Simulation summary

At the PET-OMAD-S (machine-learned potential) level, BaCa2Bi2 in P-3m1 (remark: doubtful: the cell and its end members may not have kept one structure) shows an energy relative to the composition-weighted average of Ba₃Bi₂ and Ca₃Bi₂ in their P3̄m1 forms of -33.16 meV atom⁻¹.
According to WC, trigonal Ba₂Bi₂Ca in P3̄m1, no. 164 (remark: doubtful: it includes the strain energy of another functional's geometry) has an energy relative to the composition-weighted average of Ba₃Bi₂ and Ca₃Bi₂ in their P3̄m1 forms of 51.6 meV atom⁻¹.